Simulation summary

Task: estimate the DFT-HSE06 result for an O atom (bonded to 2 Zr at 2.02 to 2.06 Å and 1 Hf at 2.20 Å; 2.0 Å from the defect's centre; 3.5 Å into the amorphous Hf0.5Zr0.5O2 from the interface) at an O vacancy (charge 0; 2.7 Å into the amorphous Hf0.5Zr0.5O2 from the interface) in a stack of bilayer of a-Hf0.5Zr0.5O2 on top of a-SiO2 (remark: one small model of the interface).
Answer: intrinsic-atomic-orbital (IAO) charge of O (ground state) -0.74 e

Task: estimate the r2SCAN molecular dynamics result for one impact of a neutral 25 eV He atom on clean W(100) (normal impact, aim point at in-plane distances of 1.86 and 1.91 Å from two outermost-layer W atoms, sample at 0 K, depths referenced to the topmost host atom, negative outward) (remark: one trajectory, not a mean).
Answer: gain in potential energy (at 0.4 fs) 0.06 eV, gain in potential energy (at 2.3 fs) 0.22 eV, gain in potential energy (at 4.1 fs) 0.60 eV, gain in potential energy (at 6 fs) 1.38 eV, gain in potential energy (at 8 fs) 2.94 eV and gain in potential energy (at 10 fs) 5.45 eV

Q: What does rev-vdW-DF2//r2SCAN+rVV10 give for the reaction Zr* + 4 F* + 2 NH3(g) → Zr vacancy + ZrF2(NH2)2(g) + 2 HF(g) at a top Zr atom (originally bonded to 6 F; already out on the surface, 6.4 Å from its lattice site) on F-terminated m-ZrO2(-111) (18.0 F nm⁻²) (on a reconstructed surface, cell area 1.33 nm²) (remark: r2SCAN+rVV10 missed its lab check on which materials etch; the surface has many rebuilt forms, and lower ones may exist; the surface is metastable, as it has a lower form)?
A: The overall reaction energy per atom removed is 4.48 eV.

Q: What does HSE06 (partly with r2SCAN force constants) + T-matrix and Boltzmann transport give for Gd on Ga's site in ZnInGaO4 (R3m) (ordered model, neutral, 1e20 defects/cm³, averaged over directions) (remark: the same calculation in r2SCAN missed its lab check; the real, disordered material conducts heat much less well)?
A: The lattice thermal conductivity at 300 K (with only the defect's mass change) is 22.3 W/(m K) and the lattice thermal conductivity at 300 K (with only the defect's force-constant change) is 22.4 W/(m K).

Task: estimate the optB88-vdW//rev-vdW-DF2 result for the reaction H2* → 2 H* on Ru(0001) precovered with 3.1 Me-amd per nm² (1.59 nm² cell, Me-amd: N,N'-dimethylacetamidinate) (remark: the same calculation in rev-vdW-DF2 missed its lab check on clean surfaces' barriers; no saddle was found on the path).
Answer: energy of the proposed path's top above the separately adsorbed products 0.82 eV and energy of the proposed path's top relative to the gas-phase reactant -0.22 eV

Q: What does r2SCAN with semicore states give for a Zn atom (bonded to 4 O at 1.92 to 2.04 Å) in amorphous In-Ga-Zn oxide (In:Ga:Zn = 1:4:1) (defect-free, quenched sample 6) (remark: such values missed their lab check; a learned potential made the glass)?
A: The quadrupole coupling C_Q of ⁶⁷Zn is -22.7 MHz.

Task: estimate the ωB97M-V//ωB97X-D3(BJ) result for the gas-phase dissociation ScCl3(PMe3)⁺ → ScCl3 + PMe3⁺ (remark: not checked against measurements).
Answer: dissociation energy at 0 K 0.44 eV

Task: estimate the PBEsol on HSE06 geometries result for Li substituting for Ga next to Li in an interstitial position in wurtzite gallium(III) nitride (P6_3mc, hexagonal) (charge 0, spin 1/2, about Cs symmetry, nucleus: Ga with 4 N at 1.91 to 1.97 Å and 1 Li at 2.62 Å, 1.97 Å from the atom with the most spin, mean of 2 alike) (remark: the isotropic part lacks core polarization).
Answer: isotropic ⁶⁹Ga hyperfine coupling a -57.2 MHz and axial ⁶⁹Ga hyperfine coupling b (A∥ = a + 2b) 2.05 MHz

Task: estimate the HSE06 ΔSCF on r2SCAN+rVV10 geometries result for a Zr atom (in Cl3Zr; bonded to 3 Cl, and to Si of the surface) of the adsorbed product of the step Si-H* + ZrCl4 → Si-ZrCl3* + HCl on H/Si0.5Ge0.5(100)-(2×1) with two H per dimer, one on each atom (adsorption density 0.82 nm⁻²) (remark: not checked against measurements; one random arrangement of the alloy; the product may have lower forms; less sure, as electrons probably drifted into a level that the hole pulls down; less sure for a transition metal in a compound).
Answer: core-level Zr 3d5/2 binding-energy shift (relative to Zr bonded to 4 Cl in gaseous ZrCl4) -3.16 eV

Q: What does HSE06 ΔSCF give for a Si atom (bonded to 4 O at 1.60 to 1.64 Å; 3.4 Å from the defect's centre; 1.2 Å into the amorphous SiO2 from the interface) at an O vacancy (charge 0; 2.9 Å into the amorphous SiO2 from the interface) in a stack of amorphous SiO2 on amorphous InGaZnO4 (model 2) (remark: atoms' shifts narrowly missed their lab check; one small model of the interface; includes a wider rearrangement of the stack; atoms move off their sites; the carrier is trapped on other atoms nearby; the frozen core made Si's shifts 12% too large in test molecules)?
A: The core-level Si 2p binding-energy shift (relative to the same atom without the defect) is -0.62 eV.

Q: What does rev-vdW-DF2 give for the band of the bend of CH bonded to two C and two Ta (mixed with the C-C stretch of CH bonded to two C and Ta; the highest in wavenumber of 9 such; one mode per cell) at the reacting site after the step RuCp2 → Ru(C5H5)* + C5H5* on clean Ta(110) (simulation cell of 1.2 nm²) (remark: not checked against measurements; the product may have lower forms)?
A: The infrared intensity (per cell, field normal to the surface) is 0.0 km/mol.

Q: What does RPBE on rescaled r2SCAN geometries give for Ar in an interstitial position in Ni3Si (trinickel silicide) (Pm-3m, cubic) (another low site, Ar takes a site of Si and pushes that atom out, Ar next to 11 Ni and 2 Si, host Si/Ni displaced off the lattice sites, 0.51 Å from the nearest ideal Si site) (remark: not checked against measurements; the lowest interstitial has a host atom off its site, which may take a high barrier to reach; the small cell strains the interstitial, raising its energy)?
A: The relative energy (above r2SCAN's most stable site, which has Ar next to 11 Ni and 1 Si, one Si atom moved from its own site to a site of Ni, host Ni displaced off the lattice sites; without zero-point energy) is 0.01 eV.

Q: What does DFT-HSE06 give for an H-occupied O vacancy in amorphous In-Sb oxide with In:Sb = 5:1 (E_F at the CBM, chemical potentials referenced to ½O2 and ½H2) (remark: a learned potential made the glass; not checked against measurements)?
A: The standard deviation over sites of the formation energy (charge +1) is 0.34 eV.

Q: What does r2SCAN+rVV10 give for the removal of one surface atom as GaH3(g) on initially bare GaAs(110), after adsorbing 17.7 H per nm² (1.35 nm² cell) (remark: not checked against measurements; a rebuilt layer, which a real surface needn't reach; an upper bound)?
A: The removal energy (at the easiest site found, with any ligands taken from the surface) is 2.81 eV.

Task: estimate the G0W0@ωB97X-D3(BJ)//ωB97X-D3(BJ) result for gaseous InH(OH)2 (name: hydridodihydroxoindium) (remark: not checked against measurements).
Answer: binding energy of occupied level 2 (counted from the highest, with levels of like energy grouped) 11.4 eV, binding energy of occupied level 3 (counted from the highest, with levels of like energy grouped) 11.6 eV, binding energy of occupied level 4 (counted from the highest, with levels of like energy grouped) 13.6 eV, binding energy of occupied level 5 (counted from the highest, with levels of like energy grouped) 15.5 eV, binding energy of occupied level 6 (counted from the highest, with levels of like energy grouped) 16.4 eV and binding energy of occupied level 7 (counted from the highest, with levels of like energy grouped) 24.9 eV

Task: estimate the r2SCAN+rVV10 result for ZrO2:Nd (Pca2₁, 6.25% cation-site substitution, 1.56% of O sites vacant for charge balance) (ε = -2% (biaxial), (111) film, Zr30Nd2O63 SQS supercell, uniform P reversal along the tetragonal-mediated path) (remark: 4f levels left out).
Answer: volume per cation site (at the transition state) 33.97 Å³ and theoretical band gap (at the transition state) 3.9 eV

Task: estimate the DFT-r2SCAN result for a Zn atom (bonded to 4 O; 3.93 Å from the defect) at an O vacancy (charge +2; the missing O was bonded to 1 Ga and 2 Zn; nearest metals Ga at 2.3 Å, Zn at 2.4 Å, Zn at 2.9 Å, Ga at 2.9 Å and Ga at 3.1 Å) in amorphous gallium-zinc oxide (1:1 Ga:Zn) (remark: not checked against measurements; a learned potential made the glass; without the cell's charged background, about 0.2 eV higher per unit of positive charge; with the core hole its sign may differ).
Answer: initial-state Zn 1s binding-energy shift (relative to its element's mean in the defect-free film) 0.27 eV and initial-state Zn 1s binding-energy shift (relative to the same atom without the defect) 0.84 eV

Task: estimate the r2SCAN+rVV10 on r2SCAN geometries result for an extra Ag atom in amorphous Si4O5N2 (Fermi level at mid-gap) (remark: not checked against measurements; a learned potential made the glass; charge or spin leaves the guest in some cells).
Answer: most stable charge state 0.00 e

Task: estimate the HSE06 ΔSCF on r2SCAN+rVV10 geometries result for a C atom (bonded to 3 H and N; one of 2 alike) of intact adsorbed SiMe3(NMe2) on bare, unpassivated (101) surface of the anatase polymorph of TiO2 (adsorption density 0.86 nm⁻²) (remark: not checked against measurements).
Answer: core-level C 1s binding-energy shift (relative to C bonded to 3 H and N in gaseous SiMe3(NMe2)) -0.55 eV

Task: estimate the optB88-vdW on rev-vdW-DF2 geometries result for an ordered monolayer of the phosphonic acid C11H25O4P (R-PO(OH)2 → RPO3H* + H*, R = 11-hydroxyundecyl, H* on a surface anion) on clean (-111) surface of monoclinic ZrO2 (coverage 2.25 molecules nm⁻², 1 per surface cell) (remark: this kind of calculation missed its lab check; such changes were mostly too negative; protons moved, so the layer isn't quite the equation's product).
Answer: change in work function on coating (the step in the vacuum level, with no band bending) -0.39 eV

Q: What does DFT-PBEsol give for a 6-atom Zn cluster on bare TaC(100) (unreacted with the surface) (remark: the same calculation in r2SCAN+rVV10 missed its lab check; a larger cell may hold a lower, longer shape)?
A: The energy of the heaped or upright form less the flat-lying form is 0.15 eV.

Task: estimate the HSE06-D3//r2SCAN+rVV10 result for SiMe3(NMe2) adsorbed on fluorinated MgO(111), with 13.1 bridging F per nm² (coverage 1.09 per nm², intact) (remark: not checked against measurements).
Answer: adsorption energy (negative if bound) -0.64 eV

Q: What does rev-vdW-DF2 give for an individual Mn atom on an uncovered RuAl(110) substrate (remark: the same calculation in r2SCAN+rVV10 missed its lab check on metal adatoms)?
A: The adsorption energy from the free atom (negative if bound) is -3.439 eV.

Q: What does DFT-PBEsol give for tetragonal (P42/nmc) Hf0.5Zr0.5O2 with Ge on 6.25% of the cation sites and Ti on 6.25% of the cation sites (stress-free, one quasi-random Hf14Zr14Ge2Ti2O64 cell) (remark: the same calculation in r2SCAN+rVV10 missed its lab check)?
A: The energy relative to the polar Pca21 phase is 0.0 meV per formula unit.